Calculated properties

Ta3N5 (Cmcm) / r2SCAN / density 9.95 g/cm³ / energy above competing phases -114 meV/atom / cohesive energy 7.25 eV/atom [observed: density 9.85 g/cm³]
rhombohedral TmSc(BO₃)₂ (R3̄, No. 148) / HSE06 / density 5.16 g/cm³ / energy above competing phases 14 meV/atom